First-principles data

(100)-oriented Zn5SeTe4 surface (space group No. 119), 6.4 Å thick by hybrid DFT (HSE06) -> calculated band-gap energy 2.39 eV
Nb3VS10 (space group Pm) by HSE06+D3 -> calculated band-gap energy 1.43 eV
(100)-oriented Cu3Ag2 surface (space group No. 123), 4.2 Å thick by hybrid DFT (HSE06) -> calculated band-gap energy 0.00 eV
(101)-oriented GaFe4Ti5 surface (space group No. 123), 11.5 Å thick by r2SCAN+rVV10 -> calculated band-gap energy 0.00 eV
(11-20)-oriented Zn2HgBeS4 surface (space group No. 160), 9.4 Å thick by HSE03 -> calculated band-gap energy 2.51 eV
(010)-oriented InZnCsP2 surface (space group No. 12), 4.2 Å thick by HISS -> calculated band-gap energy 2.32 eV
SiSO (space group I212121) by vdW-DF3-opt2 -> calculated band-gap energy 3.33 eV
(101)-oriented AlGaSrS4 surface (space group No. 125), 9.2 Å thick by HSE12s+SOC -> calculated band-gap energy 3.59 eV
NiRb3O2, slab cut parallel to the (100) plane, ~9 Å thick by hybrid DFT (HSE06) (remark: doubtful) -> calculated band-gap energy 0.89 eV
Al4GaInP6 (space group No. 1) by hybrid DFT (HSE06) -> calculated band-gap energy 2.32 eV
(11-20)-oriented SnPbMgSe3 surface (space group No. 156), 4.1 Å thick by HISS -> calculated band-gap energy 2.81 eV
(11-20)-oriented Bi2AcLi2Rb surface (space group No. 164), 9.8 Å thick by hybrid DFT (HSE06) -> calculated band-gap energy 1.05 eV
(010)-oriented SnSi6C surface (space group No. 8), 9.1 Å thick by DFT (LDA) -> calculated band-gap energy 0.00 eV
(11-20)-oriented GaHf2N surface (space group No. 166), 7.9 Å thick by DFT (PBEsol) -> calculated band-gap energy 0.00 eV
(110)-oriented Al3Co2Fe surface (space group No. 123), 4.0 Å thick by hybrid DFT (HSE06) -> calculated band-gap energy 0.00 eV
(100)-oriented SnCu3Pt4 surface (space group No. 139), 10.0 Å thick by hybrid DFT (HSE06) -> calculated band-gap energy 0.00 eV
(100)-oriented sodium carbodiimide surface (space group No. 12), 7.1 Å thick by DFT (r2SCAN) -> calculated band-gap energy 2.71 eV
(10-11)-oriented Ga2InAu4 surface (space group No. 166), 3.6 Å thick by DFT (PBEsol) -> calculated band-gap energy 0.00 eV
(0001)-oriented Al4Pt2Co surface (space group No. 166), 13.5 Å thick by DFT (LDA) -> calculated band-gap energy 0.00 eV
NbZr2Te6 (space group No. 12), 2D sheet, 1 monolayer by HSE06+D3(BJ) -> calculated band-gap energy 0.00 eV
K2MnI6 (space group Fm-3m) by hybrid DFT (HSE06) -> calculated band-gap energy 0.00 eV
(100)-oriented CoIr3 surface (space group No. 44), 5.4 Å thick by BEEF-vdW -> calculated band-gap energy 0.00 eV
(010)-oriented orthorhombic KCNS surface, 6.6 Å thick by revTPSS -> calculated band-gap energy 4.62 eV
TiZr2S4Se2 (space group No. 8), 2D sheet, 1 monolayer by HSE06+D3(BJ) -> calculated band-gap energy 1.24 eV